Computed values

crystal  case  theory  remark  result
GaAs  B-vacancy pair (BGa–VGa), charge -2, spin 1/2, about Cs symmetry, nucleus: Ga with 4 As at 2.45 to 2.49 Å, 5.76 Å from the atom with the most spin  HSE06  the isotropic part lacks core polarization  principal ⁶⁹Ga hyperfine value (smallest in size) 29.6 MHz; principal ⁶⁹Ga hyperfine value (middle in size) 30.1 MHz; principal ⁶⁹Ga hyperfine value (largest in size) 47.3 MHz
AlP (F-43m) with C replacing 3.12% of the Al atoms (7.6×10²⁰ cm⁻³)  periodic dopants in charge state q = 0, undoped lattice parameters from r2SCAN, w/o SOC  r2SCAN  not checked against measurements  calculated mean energy of the majority-spin impurity band in the gap (above the valence band edge) 1.52 eV; calculated bottom of the majority-spin impurity band in the gap (above the valence band edge) 1.22 eV; calculated top of the majority-spin impurity band in the gap (above the valence band edge) 1.60 eV; filling of the majority-spin impurity band in the gap 89 %; share on C of the majority-spin impurity band in the gap 23 %; share on C's neighbors of the majority-spin impurity band in the gap 40 %